First-principles data

[DFT (r2SCAN)] hexagonal W3Se2Te4 (P-6m2), neutral W vacancy (next to 6 Se), 36-atom simulation cell (remark: doubtful: the moment doesn't fit the electron count, so bands are partly filled on this k-mesh): calculated occupied-unoccupied gap = 0.000 eV